Task: estimate the RPBE result for one Fe adatom at the A step of Co(0001), the step with a square microfacet.
Answer: first-neighbour Co distance at the step foot 2.36 angstrom, q_Bader at the step foot 0.23 e and unsigned Hirshfeld atomic spin moment at the foot of the step 3.11 Bohr magnetons